First-principles data

S segregant at the Σ3 (112)[1-10] STGB in bcc Mo, interstitial site of lowest energy, 1 impurity atom per 0.73 nm² by r2SCAN (remark: this method missed its lab check) -> solute segregation energy, referenced to a substitutional site in bulk Mo (negative values favour segregation) 0.26 eV
titanium at the coincidence-lattice interface of molybdenum (110) with the nitrogen-terminated (111) face of TiN, substituting at the Mo site of greatest compression, areal density one solute per 0.98 nm², 14:13 cell matching, rotation angle 0.8°, TiN in-plane strains of 0.2% and -2.7% by r2SCAN (remark: not checked against measurements; an idealized interface, with no sites tried inside the TiN) -> solute segregation energy, referenced to a substitutional site in bulk Mo (negative values favour segregation) -1.14 eV
W segregant at the coincidence interface between Mo(110) and β-Si$_3$N$_4$(0001), solute on the most open Mo site, one per 1.05 nm², 15:2 cell match, 19.5° rotation, Si$_3$N$_4$ strain 3.6% and 1.5% by r2SCAN (remark: not checked against measurements; an idealized interface, with no sites tried inside the Si3N4) -> solute segregation energy, referenced to a substitutional site in bulk Mo (negative values favour segregation) 0.31 eV